DFT results

trigonal ordered Cd0.75Zn0.25Se (P3m1, #156); Stillinger-Weber (force field); average volume per atom 26.3 Å3/atom
tetragonal SnCuO2 (P4mm, #99); PBEsol+D3(BJ); average DOS within approximately ±0.2 eV of the Fermi level 0.423 states/eV per atom; mean magnitude of the group velocity on the Fermi surface 3.317 10⁵ m/s